[PET-OMat-S (machine-learned potential)] orthorhombic CGe7 in Amm2 (remark: without LO-TO splitting): highest Γ-point phonon frequency = 520 cm^-1
[HSE12] triclinic AlCdGaSSe3 in P1, +2% equibiaxial strain in (001) (remark: without LO-TO splitting): highest Γ-point phonon frequency = 416 cm^-1
[HSE06] monoclinic Br3Hg3N in Pm, at the lattice parameters of Hg3NI3 (remark: without LO-TO splitting): highest Γ-point phonon frequency = 589 cm^-1
[LDA] rhombohedral CaMgO2 in R-3m (remark: without LO-TO splitting): highest Γ-point phonon frequency = 528 cm^-1
[PET-OMat-S (machine-learned potential)] Heusler Co2GeMn (remark: without LO-TO splitting): highest Γ-point phonon frequency = 265 cm^-1
[rVV10] monoclinic sulfurous oxychloride in P21/m, under 4 GPa pressure (remark: without LO-TO splitting): highest Γ-point phonon frequency = 1179 cm^-1
[PBEsol] chalcopyrite ZnSnAs2 in I-42d, -2.4% uniaxial strain along [001] (remark: doubtful: differences from other cells or methods may come from unequal k-meshes, smearings or other settings; without LO-TO splitting): highest Γ-point phonon frequency = 240 cm^-1
[PET-MAD-S 1.6 (machine-learned potential)] rhombohedral AgCd2Ga in R3m, at the lattice parameters of AgZn2Ga (remark: without LO-TO splitting): highest Γ-point phonon frequency = 265 cm^-1
[PBEsol] tetragonal KP3 in I4/mcm, at the lattice parameters of RbP3 (remark: without LO-TO splitting): highest Γ-point phonon frequency = 776 cm^-1
[HSE06] wurtz-kesterite CZSiS (remark: without LO-TO splitting): highest Γ-point phonon frequency = 526 cm^-1
[MACE-MPA-0 (machine-learned potential)] orthorhombic ordered Ba0.5Ca0.5 in Cmmm, at the lattice parameters of BaSr (remark: without LO-TO splitting): highest Γ-point phonon frequency = 96 cm^-1
[GFN1-xTB (tight binding)] SbGa3P3As in R3m (remark: without LO-TO splitting): highest Γ-point phonon frequency = 342 cm^-1
[LDA] tetragonal AuInSn2 in P4/mmm (remark: without LO-TO splitting): highest Γ-point phonon frequency = 137 cm^-1
[rVV10] monoclinic Cl3H3S3TiZr2 in Cm (remark: without LO-TO splitting): highest Γ-point phonon frequency = 1361 cm^-1
[r2SCAN] orthorhombic gallium(II) oxide in Imm2 (remark: without LO-TO splitting): highest Γ-point phonon frequency = 645 cm^-1
[r2SCAN] trigonal CaMg2Sb2 in P-3m1, +1.5% [11-20] uniaxial strain (remark: without LO-TO splitting): highest Γ-point phonon frequency = 251 cm^-1